{"formula": "C₃NH₅Br", "sg": "P1̄, no. 2", "case": "freestanding sheet, 2 layers thick", "xc": "HSE06+D3", "thickness between the outermost atoms [Å]": 8.472, "mean interlayer distance [Å]": 4.667}
{"formula": "Pt₃VS₂Se₆", "case": "Pt-site Rh (Rh_Pt) (site 3 of 3) in a sheet, 11.1% Rh substitution", "xc": "HSE", "thickness between the outermost atoms [Å]": 3.164, "average nearest-neighbor distance at the 6-coordinate dopant site [Å]": 2.453, "relative variation of the area per atom [%]": -0.766}
{"formula": "NaAlP2Se6", "case": "As substituting for P in a sheet, 12.5% As", "xc": "HSE", "thickness between the outermost atoms [Å]": 3.481, "average nearest-neighbor distance at the 4-coordinate dopant site [Å]": 2.325, "relative variation of the area per atom [%]": 0.521}
{"formula": "VSe₂H", "case": "neutral missing vanadium atom (Va_V) in a sheet, cell size N_atoms = 48", "xc": "r²SCAN", "thickness between the outermost atoms [Å]": 3.372, "average outward relaxation of the first-neighbor shell around the defect [Å]": 0.122, "max. displacement of host atoms [Å]": 0.122}